Rh growth on Rh(111) by thermal ALD with Rh(Me-amd)(CO)2–O2–H2 cycles, doses: 10 Pa for 2 s then 100 Pa for 10 s then 100 Pa for 10 s, with 5 s purges, Me-amd: N,N'-dimethylacetamidinate / a mean-field microkinetic model on rev-vdW-DF2 (worse than guessing on published processes) (remark: this model missed its lab check; depends on steps whose barriers are unknown; the model has no sink for the precursor's carbon, so any that stays limits growth; self-limited growth, with solid C favoured) / net Rh GPC at 200 °C: 3.4 atoms/nm²
thermal ALD of RhSi on Si-terminated MnP-type RhSi(011) (axes b < a < c) from [RhCl(CO)2]2, then SiCl4, then H2, doses: 10 Pa for 2 s then 100 Pa for 10 s then 100 Pa for 10 s, with 5 s purges / a mean-field microkinetic model on r2SCAN+rVV10//rev-vdW-DF2 (worse than guessing on published processes) (remark: this model missed its lab check; growth from the precursor alone may be false; the model has no sink for the precursor's carbon, so any that stays limits growth; saturation is unsure, as dense layers rebuild the surface; self-limited growth, off the film's composition) / net Rh GPC at 200 °C: 1.9 atoms/nm² / net Si GPC at 200 °C: 0.00 atoms/nm² / net Rh GPC at 300 °C: 6.9 atoms/nm² / net Si GPC at 300 °C: 0.00 atoms/nm² / net Rh GPC at 400 °C: 11 atoms/nm² / net Si GPC at 400 °C: 0.00 atoms/nm²